DFT results

Task: estimate the PBEsol ΔSCF on r²SCAN+rVV10 geometries result for a Cl atom (bonded to 2 Hf of the surface) of reacted SOCl2 (split into ClOS (on Hf and O) and Cl (on Hf)) on clean (-111)-oriented monoclinic HfO2 surface (0.76 nm⁻² coverage) (remark: not checked against measurements; other products may be lower).
Answer: core-level Cl 2p3/2 binding-energy shift (relative to Cl bonded to S in gaseous SOCl2) -2.77 eV